First-principles data

crystal & symmetry & case & theory & remark & result \\
\hline
Wadsley–Roth VNb$_{9}$O$_{25}$ & - & Sn incorporated on the Nb sublattice & r²SCAN, against HSE06's band edges & - & donor depth below E$_{c}$ 2.42 eV; acceptor transition level relative to the valence band maximum 1.09 eV; deepest defect energy level (above the VBM or below the CBM, whichever is closer) 1.09 eV \\
NbBi$_{3}$O$_{7}$ & C222$_{1}$ & Pb incorporated on the Bi sublattice & r²SCAN, against HSE06's band edges & - & donor depth below E$_{c}$ 1.98 eV; deepest defect energy level (above the VBM or below the CBM, whichever is closer) 1.07 eV; dopant acceptor ionisation energy from the valence-band edge 1.07 eV \\
t-lanthanum vanadate & - & Ti incorporated on the vanadium sublattice & r²SCAN, against HSE06's band edges & - & donor depth below E$_{c}$ 3.65 eV; acceptor transition level relative to the valence band maximum 1.17 eV; deepest defect energy level (above the VBM or below the CBM, whichever is closer) 1.17 eV; defect emission peak energy 2.38 eV; classical carrier capture barrier ΔE$_{b}$ 1.38 eV \\
MgAs$_{2}$ & I4$_{1}$22 & Co incorporated on the As sublattice & r²SCAN, against HSE06's band edges & - & donor depth below E$_{c}$ 1.18 eV; deepest defect energy level (above the VBM or below the CBM, whichever is closer) 0.31 eV; defect emission peak energy 0.91 eV; classical carrier capture barrier ΔE$_{b}$ 0.78 eV \\
Ga$_{2}$InAg$_{3}$Se$_{6}$ & I$\bar{4}$ & Zn interstitial & r²SCAN+rVV10, against HSE06's band edges & - & donor depth below E$_{c}$ 0.23 eV; deepest defect energy level (above the VBM or below the CBM, whichever is closer) 0.23 eV \\
Be$_{2}$CdSe$_{3}$ & Fdd2 & F interstitial & r²SCAN, against HSE06's band edges & - & donor depth below E$_{c}$ 2.58 eV; acceptor transition level relative to the valence band maximum 0.84 eV; deepest defect energy level (above the VBM or below the CBM, whichever is closer) 0.84 eV \\
pyrochlore-type scandium disilicate & - & B incorporated on the Si sublattice & r²SCAN, against HSE06's band edges & - & donor depth below E$_{c}$ 4.19 eV; deepest defect energy level (above the VBM or below the CBM, whichever is closer) 1.49 eV; acceptor transition level relative to the valence band maximum 1.49 eV; classical carrier capture barrier ΔE$_{b}$ 2.08 eV; acceptor-related photoluminescence band maximum ħω_max 3.10 eV \\
Sn$_{2}$BeMgP$_{4}$ & I$\bar{4}$ & vanadium incorporated on the Sn sublattice & r²SCAN, against HSE06's band edges & - & donor depth below E$_{c}$ 1.74 eV; acceptor transition level relative to the valence band maximum 1.00 eV; deepest defect energy level (above the VBM or below the CBM, whichever is closer) 0.87 eV; defect emission peak energy 0.83 eV; classical carrier capture barrier ΔE$_{b}$ 0.99 eV \\
CuHg2AlSe4 & I-4 & interstitial H & a hydrogen-like model (on r²SCAN's band mass) & a hydrogen-like estimate & donor depth below E$_{c}$ 0.00 eV; deepest defect energy level (above the VBM or below the CBM, whichever is closer) 0.00 eV \\
Bi$_{4}$As$_{2}$S$_{3}$ & P$\bar{3}$m1 & Si interstitial & a hydrogen-like model (on r²SCAN+rVV10's band mass) & a hydrogen-like estimate & donor depth below E$_{c}$ 0.00 eV; deepest defect energy level (above the VBM or below the CBM, whichever is closer) 0.02 eV \\
In$_{2}$Ca$_{3}$O$_{6}$ & Pmc2$_{1}$ & Cu incorporated on the In sublattice & r²SCAN, against HSE06's band edges & - & donor depth below E$_{c}$ 3.08 eV; acceptor transition level relative to the valence band maximum 1.85 eV; deepest defect energy level (above the VBM or below the CBM, whichever is closer) 1.85 eV \\
ZnCaSi$_{3}$O$_{8}$ & P$\bar{1}$ & Li interstitial & r²SCAN, against HSE06's band edges & - & donor depth below E$_{c}$ 1.25 eV; deepest defect energy level (above the VBM or below the CBM, whichever is closer) 1.25 eV \\
tetragonal perovskite strontium hafnate & - & Zn interstitial & r²SCAN, against HSE06's band edges & - & donor depth below E$_{c}$ 1.72 eV; acceptor transition level relative to the valence band maximum 5.04 eV; deepest defect energy level (above the VBM or below the CBM, whichever is closer) 1.72 eV \\
ZrTaN3 & Pnma & Al on Zr's site & r²SCAN, against HSE06's band edges & - & donor depth below E$_{c}$ 0.26 eV; acceptor transition level relative to the valence band maximum 0.21 eV; deepest defect energy level (above the VBM or below the CBM, whichever is closer) 0.21 eV \\
ZrMoO5 & C2/c & interstitial Cl & r²SCAN, against HSE06's band edges & - & donor depth below E$_{c}$ 1.77 eV; acceptor transition level relative to the valence band maximum 1.81 eV; deepest defect energy level (above the VBM or below the CBM, whichever is closer) 1.77 eV \\
CdMg$_{5}$S$_{6}$ & C2/m & vacant Cd site & r²SCAN, against HSE06's band edges & - & donor depth below E$_{c}$ 2.44 eV; acceptor transition level relative to the valence band maximum 0.63 eV \\
Bi2O2S & Pnnm & Cl on O's site & a hydrogen-like model (on r²SCAN's band mass) & a hydrogen-like estimate & donor depth below E$_{c}$ 0.00 eV; deepest defect energy level (above the VBM or below the CBM, whichever is closer) 0.00 eV \\
ScBi$_{3}$S$_{6}$ & R$\bar{3}$ & Sr incorporated on the Bi sublattice & r²SCAN, against HSE06's band edges & - & donor depth below E$_{c}$ 1.87 eV; acceptor transition level relative to the valence band maximum 0.57 eV; deepest defect energy level (above the VBM or below the CBM, whichever is closer) 0.57 eV \\
HgAg$_{2}$SiTe$_{4}$ & I$\bar{4}$2m & Ru incorporated on the Ag sublattice & r²SCAN+rVV10, against HSE06's band edges & - & donor depth below E$_{c}$ 0.27 eV; deepest defect energy level (above the VBM or below the CBM, whichever is closer) 0.27 eV; defect emission peak energy 0.27 eV; classical carrier capture barrier ΔE$_{b}$ 0.13 eV \\
ordered In$_{1.5}$Al$_{0.5}$O$_{3}$ & R$\bar{3}$ & Ag interstitial & a hydrogen-like model (on r²SCAN's band mass) & a hydrogen-like estimate & donor depth below E$_{c}$ 0.03 eV \\
Ca4GeN4 & P21/c & interstitial Fe & r²SCAN, against HSE06's band edges & - & donor depth below E$_{c}$ 0.24 eV; deepest defect energy level (above the VBM or below the CBM, whichever is closer) 1.00 eV \\
X2-yttrium orthosilicate & - & Fe incorporated on the Si sublattice & r²SCAN, against HSE06's band edges & - & donor depth below E$_{c}$ 4.91 eV; acceptor transition level relative to the valence band maximum 2.40 eV; deepest defect energy level (above the VBM or below the CBM, whichever is closer) 2.40 eV; defect emission peak energy 2.80 eV; classical carrier capture barrier ΔE$_{b}$ 1.50 eV \\
Sc$_{4}$Ba$_{3}$O$_{9}$ & R$\bar{3}$m & Zn interstitial & r²SCAN, against HSE06's band edges & - & donor depth below E$_{c}$ 1.49 eV; deepest defect energy level (above the VBM or below the CBM, whichever is closer) 1.61 eV \\
SnAl$_{2}$O$_{4}$ & Ama2 & Li interstitial & r²SCAN, against HSE06's band edges & - & donor depth below E$_{c}$ 1.29 eV; deepest defect energy level (above the VBM or below the CBM, whichever is closer) 1.29 eV \\
Ruddlesden–Popper Ti$_{3}$Sr$_{4}$O$_{10}$ & - & F interstitial & r²SCAN, against HSE06's band edges & - & donor depth below E$_{c}$ 2.20 eV; acceptor transition level relative to the valence band maximum 1.16 eV; deepest defect energy level (above the VBM or below the CBM, whichever is closer) 1.16 eV \\
pseudowollastonite-type strontium germanate & - & Zn interstitial & r²SCAN, against HSE06's band edges & - & donor depth below E$_{c}$ 1.38 eV; deepest defect energy level (above the VBM or below the CBM, whichever is closer) 1.38 eV \\
Zn2Ti3O8 & P63mc & Ga on Ti's site & r²SCAN, against HSE06's band edges & - & donor depth below E$_{c}$ 3.28 eV; acceptor transition level relative to the valence band maximum 0.85 eV; deepest defect energy level (above the VBM or below the CBM, whichever is closer) 0.85 eV \\
PbZrO3 & Pbam & interstitial S & r²SCAN, against HSE06's band edges & - & donor depth below E$_{c}$ 2.28 eV; acceptor transition level relative to the valence band maximum 2.07 eV; deepest defect energy level (above the VBM or below the CBM, whichever is closer) 1.79 eV \\
erbium orthovanadate & I4$_{1}$/a & C interstitial & r²SCAN, against HSE06's band edges & 4f levels left out & donor depth below E$_{c}$ 0.15 eV; deepest defect energy level (above the VBM or below the CBM, whichever is closer) 1.85 eV \\
ZrCa$_{2}$O$_{4}$ & Pbam & Ag interstitial & r²SCAN, against HSE06's band edges & - & donor depth below E$_{c}$ 1.01 eV; acceptor transition level relative to the valence band maximum 4.46 eV; deepest defect energy level (above the VBM or below the CBM, whichever is closer) 1.18 eV \\
barium pyrovanadate & P$\bar{1}$ & Ti incorporated on the vanadium sublattice & r²SCAN, against HSE06's band edges & - & donor depth below E$_{c}$ 3.40 eV; deepest defect energy level (above the VBM or below the CBM, whichever is closer) 1.75 eV; acceptor transition level relative to the valence band maximum 1.75 eV; classical carrier capture barrier ΔE$_{b}$ 1.70 eV; acceptor-related photoluminescence band maximum ħω_max 2.61 eV \\
Cd4Se3S & Pmn21 & interstitial H & a hydrogen-like model (on r²SCAN's band mass) & a hydrogen-like estimate & donor depth below E$_{c}$ 0.02 eV; deepest defect energy level (above the VBM or below the CBM, whichever is closer) 0.02 eV \\